First-principles data

Q: What does the study of doping limits (r2SCAN, against HSE06's band edges) give for GaTiTaO6 [P42nm, no. 102]?
A: The n-type doping limit below the conduction-band bottom is 0.30 eV and the p-type doping limit above the valence-band top is 2.05 eV.

Q: What does DFT-HSE06 give for Rb2Pt3S4 [Fmmm, no. 69]?
A: The magnetic moment is 0.00 μB per atom.

Task: estimate the r2SCAN+rVV10 result for S2O5F2(102) surface [P-421c, no. 114].
Answer: surface energy 0.11 J/m²

Q: What does r2SCAN+rVV10 give for a neutral Ag vacancy in Ag6HfF12 [R-3] (Ag-rich)?
A: The formation energy is 1.14 eV.

Q: What does HSE06+TS (on r2SCAN+rVV10's structures) give for Tl2CO3 [C2/m, no. 12] (scheme: MBD-FI, parts: layers)?
A: The exfoliation energy in HSE06+TS is 25.0 meV/Å².

Q: What does the study of a defect (r2SCAN, against HSE06's band edges) give for a Si dopant on a P site (Si_P) in Ga7AlP8 [F-43m, no. 216]?
A: The defect's formation energy in mid-gap, under the growth that favours it is 0.48 eV and the defect's formation energy in mid-gap on its cheapest site, under the growth that favours it is 0.48 eV.

Task: estimate the DFT-HSE06 result for Sc2TiO5 [Pnma, no. 62].
Answer: calculated band gap 5.04 eV

Task: estimate the DFT-HSE06 result for CaNbF6 [R-3m].
Answer: formation energy -3.56 eV per atom